{"formula": "L12 CoNi₃", "xc": "r²SCAN", "bulk elastic modulus [GPa]": 213}
{"formula": "κ-Ga₂O₃", "xc": "r²SCAN", "bulk elastic modulus [GPa]": 201, "experiment": "Ga2O3 (β, C2/m): bulk modulus 202 GPa"}
{"formula": "Sc3P2S", "sg": "P-3m1", "xc": "r²SCAN", "bulk elastic modulus [GPa]": 101}
{"formula": "K₂Se₅", "sg": "Cmcm", "xc": "r2SCAN+rVV10", "bulk elastic modulus [GPa]": 25}
{"formula": "NaSrHgBi", "sg": "F-43m", "xc": "r2SCAN+rVV10", "bulk elastic modulus [GPa]": 31}
{"formula": "Al₅O₃(PO₄)₃", "sg": "C2", "xc": "r²SCAN", "bulk elastic modulus [GPa]": 51}
{"formula": "Ge₂SbAs₃", "sg": "Pbam", "xc": "r2SCAN+rVV10", "bulk elastic modulus [GPa]": 29}
{"formula": "AgScSe2", "sg": "Fd-3m", "xc": "r²SCAN", "bulk elastic modulus [GPa]": 70}
{"formula": "Pb₆ZrO₈", "sg": "P2₁/c", "xc": "r²SCAN", "bulk elastic modulus [GPa]": 23}
{"formula": "TlCuZn₂As₂S₆", "sg": "I4̄2m", "xc": "r²SCAN", "bulk elastic modulus [GPa]": 40}
{"formula": "β-V₂N", "sg": "P3̄1m", "xc": "r²SCAN", "bulk elastic modulus [GPa]": 287}
{"formula": "C15 TaBe₂", "xc": "GGA-PBEsol", "bulk elastic modulus [GPa]": 175}